shorted MIM capacitor with a wurtzite Al0.67Sc0.33N(0001) dielectric and Mo(110) electrodes, 8 cation planes thick, ordered alloy with zigzag chains of the rarer cation, bcc Mo strained to fit the film, abrupt single-domain model, with Nb in place of the metal of the electrode's first plane at its top interface, polarized toward the top interface | TASK on r²SCAN+rVV10 geometries (remark: not checked against measurements) | shift of the top interface's electron barrier from the unmodified interface's -0.07 eV
short-circuited W(110)/Hf0.5Zr0.5O2(001)/W(110) capacitor with a polar Pca2_1 film, 8 cation monolayers, chemically ordered alloy, epitaxially strained bcc W, ideal abrupt monodomain, nonpolar reference cubic fluorite, Ru substituted for the electrode metal in the plane next to the film at the top interface, P pointing into the top interface | TASK on r²SCAN+rVV10 geometries (remark: not checked against measurements; an electrode reconstructed) | shift of the top interface's electron barrier from the unmodified interface's 0.47 eV